According to r2SCAN ΔSCF, an In atom (with a share of the trapped electrons; neighbours O at 2.16, 2.16, 2.26 and 2.54 Å; nearest metal Ga at 2.67 Å; 1.78 Å from the defect) at an O vacancy holding one H (charge -1; as H on metal; the missing O was bonded to 1 In and 2 Ga; nearest metals In at 1.8 Å, Ga at 1.8 Å, Ga at 2.4 Å, Zn at 2.8 Å and In at 2.9 Å) in amorphous In-Ga-Zn oxide (In:Ga:Zn = 2:3:1) (remark: not checked against measurements; a learned potential made the glass; metals trap two of the electrons, and in HSE06 such forms are almost never as stable as charge +1; without the cell's charged background, about 0.2 eV higher per unit of positive charge) has a ΔBE(In 3d) relative to the In mean in the defect-free film of 0.09 eV. According to HSE06 ΔSCF on r2SCAN geometries, an In atom (with a share of the trapped electrons; neighbours O at 2.12, 2.19, 2.26, 2.45 and 2.65 Å; nearest metal Ga at 2.79 Å; 1.64 Å from the defect) at an O vacancy (charge 0; the missing O was bonded to 2 In and 1 Ga; nearest metals In at 1.6 Å, Ga at 1.7 Å, In at 2.6 Å, In at 3.3 Å and In at 3.6 Å) in amorphous oxide of In and Ga in the atomic ratio 2:1 (remark: not checked against measurements; a learned potential made the glass) has a ΔBE(In 3d) relative to the In mean in the defect-free film of -0.07 eV. At the r2SCAN ΔSCF level, an In atom (with a share of the trapped electrons; neighbours O at 2.17, 2.18, 2.19 and 2.30 Å; nearest metal In at 2.87 Å; 2.07 Å from the defect) at an O vacancy holding one H (charge -1; as H on metal; the missing O was bonded to 4 In; nearest metals In at 2.0 Å, In at 2.1 Å, In at 2.3 Å, In at 2.4 Å and In at 3.8 Å) in amorphous oxide of In and Ga in the atomic ratio 1:1 (remark: not checked against measurements; a learned potential made the glass; it may ionize in a larger cell; metals trap two of the electrons, and in HSE06 such forms are almost never as stable as charge +1; without the cell's charged background, about 0.2 eV higher per unit of positive charge) shows a ΔBE(In 3d) relative to the In mean in the defect-free film of -0.53 eV.